Simulation summary

crystal	space group	system	functional	remark	result
wurtzite GaN with Ca on 8.33% of the cation sites and Si on 8.33% of the cation sites	-	(0001) film at +2% biaxial strain, one quasi-random Ga40Ca4Si4N48 cell	r2SCAN+rVV10	-	density (ρ) 5.437 g/cm3; effective polar phonon frequency perpendicular to the c axis 499 cm-1; effective polar phonon frequency (∥ c) 502 cm-1
solid Ga2(tBu-dad)2H2	-	molecular crystal, P21/c, Z = 2 (primitive cell), ordered model of the disordered structure	rev-vdW-DF2	-	mass per unit volume 1.359 g/cm3; unique-axis length 9.714 angstrom
O-deficient, Ga-doped monoclinic ZrO2 (P21/c), 6.25% of cation sites holding Ga and 1.56% of O sites empty for charge neutrality	-	in-plane lattice fixed to the polar phase's (001) plane at +3% biaxial strain, most stable orientation of this phase, one Zr30Ga2O63 special quasirandom structure	r2SCAN+rVV10	-	density (ρ) 5.677 g/cm3; effective polar optical phonon frequency 339 cm-1
polar orthorhombic (Pca21) ZrO2 with Al on 6.25% of the cation sites, Gd on 6.25% of the cation sites and compensating vacancies on 3.12% of the O sites	-	stress-free, one quasi-random Zr28Al2Gd2O62 cell	r2SCAN+rVV10	a more distorted form of the stress-free polar phase is lower	density (ρ) 5.949 g/cm3; effective polar optical phonon frequency 291 cm-1
O-deficient, La-doped monoclinic Hf0.5Zr0.5O2 (P21/c), 12.5% of cation sites holding La and 3.12% of O sites empty for charge neutrality	-	in-plane lattice fixed to the polar phase's (111) plane at +2% biaxial strain, most stable orientation of this phase, one Hf14Zr14La4O62 special quasirandom structure	r2SCAN+rVV10	-	density (ρ) 7.867 g/cm3; effective polar optical phonon frequency 311 cm-1
charge-compensated Ca-doped tetragonal ZrO2 (P42/nmc) with Ca on 3.12% of cation sites and vacancies on 1.56% of O sites	-	in-plane lattice fixed to the polar phase's (111) plane at +2% biaxial strain, most stable orientation of this phase, one Zr31CaO63 special quasirandom structure	r2SCAN+rVV10	the tetragonal cell is distorted, and is tetragonal only on average	density (ρ) 5.850 g/cm3; effective polar optical phonon frequency 222 cm-1
monoclinic (P21/c) Hf0.5Zr0.5O2 with Nb on 12.5% of cation sites and N on 6.25% of anion sites	-	0 GPa, Hf14Zr14Nb4O60N4 quasirandom supercell, single configuration	r2SCAN+rVV10	-	density (ρ) 7.796 g/cm3; effective polar optical phonon frequency 346 cm-1
solid C9H27PSi3 (SMILES C[Si](C)(C)P([Si](C)(C)C)[Si](C)(C)C)	-	4 formula units per primitive cell of the P21/c molecular crystal	rev-vdW-DF2	-	mass per unit volume 1.052 g/cm3; unique-axis length 14.851 angstrom; lowest optical phonon frequency at Γ 20 cm-1
arsenic-substituted Al0.75Sc0.25N in the wurtzite structure at an anion-site concentration of 8.33%	-	0 GPa, Al36Sc12N44As4 quasirandom supercell, single configuration	r2SCAN+rVV10	-	density (ρ) 3.525 g/cm3; effective polar phonon frequency perpendicular to the c axis 572 cm-1; effective polar phonon frequency (∥ c) 457 cm-1
vacancy-compensated In-doped Pca2₁ HfO2, In on 6.25% of cation sites and vacancies on 1.56% of O sites	-	(001) film, +2% biaxial strain, one Hf30In2O63 SQS	r2SCAN+rVV10	-	density (ρ) 9.990 g/cm3; effective polar optical phonon frequency 285 cm-1
P21/c monoclinic phase of ZrO2 with Sc dopants on 3.12% of cation sites and Ta co-dopants on 3.12%	-	0 GPa, Zr30ScTaO64 quasirandom supercell, single configuration	r2SCAN+rVV10	-	density (ρ) 5.928 g/cm3; effective polar optical phonon frequency 348 cm-1
Mn(SiCl3)(CO)5(cr)	-	8 formula units per primitive cell of the P21/c molecular crystal	rev-vdW-DF2	-	mass per unit volume 2.002 g/cm3; unique-axis length 12.613 angstrom; lowest optical phonon frequency at Γ 22 cm-1
vacancy-compensated Mg-doped Pca2₁ HfO2, Mg on 6.25% of cation sites and vacancies on 3.12% of O sites	-	(111) film, +2% biaxial strain, one Hf30Mg2O62 SQS	r2SCAN+rVV10	-	density (ρ) 9.847 g/cm3; effective polar optical phonon frequency 278 cm-1
wurtzite AlN co-doped with Mg (8.33% of cation sites) and Ti (8.33% of cation sites)	-	(0001) film, -1% biaxial strain, one Al40Mg4Ti4N48 SQS	r2SCAN+rVV10	-	density (ρ) 3.349 g/cm3; effective polar phonon frequency perpendicular to the c axis 665 cm-1; effective polar phonon frequency (∥ c) 583 cm-1
t-phase Hf0.5Zr0.5O2 (space group P42/nmc) with 6.25 cation% Ti	-	in-plane lattice fixed to the polar phase's (111) plane at +2% biaxial strain, most stable orientation of this phase, one Hf15Zr15Ti2O64 special quasirandom structure	r2SCAN+rVV10	the tetragonal cell is distorted, and is tetragonal only on average	density (ρ) 7.959 g/cm3; effective polar optical phonon frequency 209 cm-1
Mg/Nb co-doped tetragonal ZrO2 (P42/nmc) with 3.12% Mg and 6.25% Nb on the cation sites	-	0 GPa, Zr29Nb2MgO64 quasirandom supercell, single configuration	r2SCAN+rVV10	-	density (ρ) 6.019 g/cm3; effective polar optical phonon frequency 203 cm-1
BCl3(cr)	-	2 formula units per primitive cell of the P63/m molecular crystal	rev-vdW-DF2	-	mass per unit volume 1.916 g/cm3; lattice constant a 6.043 Å; lattice constant c 6.423 Å; lowest optical phonon frequency at Γ 41 cm-1
O-deficient, Sr-doped monoclinic HfO2 (P21/c), 3.12% of cation sites holding Sr and 1.56% of O sites empty for charge neutrality	-	in-plane lattice fixed to the polar phase's (001) plane at +3% biaxial strain, most stable orientation of this phase, one Hf31SrO63 special quasirandom structure	r2SCAN+rVV10	-	density (ρ) 9.811 g/cm3; effective polar optical phonon frequency 330 cm-1
solid Al2(C7H8NO)2(Me)4 (C7H8NO has SMILES CC([O-])c1ccccn1)	-	molecular crystal, space group P2/c, 2 formula units per primitive cell, hypothetical packing copied from the Ga analogue	rev-vdW-DF2	-	mass per unit volume 1.248 g/cm3; unique-axis length 8.436 angstrom
wurtzite GaN doped with 25% La on the cation sites	-	0 GPa, Ga36La12N48 quasirandom supercell, single configuration	r2SCAN+rVV10	-	density (ρ) 6.288 g/cm3; effective polar phonon frequency perpendicular to the c axis 414 cm-1; effective polar phonon frequency (∥ c) 376 cm-1
tetragonal (P42/nmc) ZrO2 with La on 12.5% of the cation sites and compensating vacancies on 3.12% of the O sites	-	clamped to the polar phase's (001) plane at 0% biaxial strain, in its own lowest orientation, one quasi-random Zr28La4O62 cell	r2SCAN+rVV10	the tetragonal cell is distorted, and is tetragonal only on average	density (ρ) 6.101 g/cm3; effective polar optical phonon frequency 135 cm-1
wurtzite AlN co-doped with Ca (8.33% of cation sites) and Hf (8.33% of cation sites)	-	(0001) film, -1% biaxial strain, one Al40Ca4Hf4N48 SQS	r2SCAN+rVV10	-	density (ρ) 4.104 g/cm3; effective polar phonon frequency perpendicular to the c axis 630 cm-1; effective polar phonon frequency (∥ c) 554 cm-1
vacancy-compensated Sc-doped Pca2₁ HfO2, Sc on 6.25% of cation sites and vacancies on 1.56% of O sites	-	(111) film, +1% biaxial strain, one Hf30Sc2O63 SQS	r2SCAN+rVV10	-	density (ρ) 9.989 g/cm3; effective polar optical phonon frequency 299 cm-1
vacancy-compensated Er-doped Pca2₁ ZrO2, Er on 6.25% of cation sites and vacancies on 1.56% of O sites	-	(001) film, +2% biaxial strain, one Zr30Er2O63 SQS	r2SCAN+rVV10	-	density (ρ) 6.015 g/cm3; effective polar optical phonon frequency 279 cm-1
cobalt (Co)	No. 194	random distribution of interstitial hydrogen, 3.1 per 100 host sites, ferromagnetic initial configuration	PBEsol	-	D_calc 9.44 g/cm3; (V − V_perfect)/V_perfect at equal number of lattice sites (uncertainty ≥ 0.5 pp) 0.7 %
solid Al(hmds)(C7H13N)H2 (C7H13N has SMILES C1CN2CCC1CC2)	-	molecular crystal, space group P21/c, Z = 4 in the primitive cell, hypothetical structure based on the Ga analogue	rev-vdW-DF2	-	mass per unit volume 1.115 g/cm3; unique-axis length 14.538 angstrom
charge-compensated Ga-doped tetragonal Hf0.5Zr0.5O2 (P42/nmc) with Ga on 6.25% of cation sites and vacancies on 1.56% of O sites	-	in-plane lattice fixed to the polar phase's (001) plane at 0% biaxial strain, most stable orientation of this phase, one Hf15Zr15Ga2O63 special quasirandom structure	r2SCAN+rVV10	the tetragonal cell is distorted, and is tetragonal only on average	density (ρ) 8.079 g/cm3; effective polar optical phonon frequency 195 cm-1
Sc/Ta co-doped tetragonal ZrO2 (P42/nmc) with 12.5% Sc and 12.5% Ta on the cation sites	-	0 GPa, Zr24Sc4Ta4O64 quasirandom supercell, single configuration	r2SCAN+rVV10	-	density (ρ) 6.407 g/cm3; effective polar optical phonon frequency 205 cm-1
vacancy-compensated Al-doped Pca2₁ Hf0.5Zr0.5O2, Al on 6.25% of cation sites and vacancies on 1.56% of O sites	-	0 GPa, Hf15Zr15Al2O63 quasirandom supercell, single configuration	r2SCAN+rVV10	-	density (ρ) 7.980 g/cm3; effective polar optical phonon frequency 287 cm-1
wurtzite Al0.75Sc0.25N doped with 16.7% La on the cation sites	-	0 GPa, Al28Sc12La8N48 quasirandom supercell, single configuration	r2SCAN+rVV10	-	density (ρ) 4.175 g/cm3; effective polar phonon frequency perpendicular to the c axis 486 cm-1; effective polar phonon frequency (∥ c) 418 cm-1
wurtzite AlN:Be (18.8% of cation sites) with compensating N vacancies (6.25% of N sites)	-	0 GPa, Al39Be9N45 quasirandom supercell, single configuration	r2SCAN+rVV10	-	density (ρ) 3.016 g/cm3; effective polar phonon frequency perpendicular to the c axis 671 cm-1; effective polar phonon frequency (∥ c) 618 cm-1
solid V(acac)2O	-	2 formula units per primitive cell of the P-1 molecular crystal	rev-vdW-DF2	-	mass per unit volume 1.565 g/cm3; lowest optical phonon frequency at Γ 46 cm-1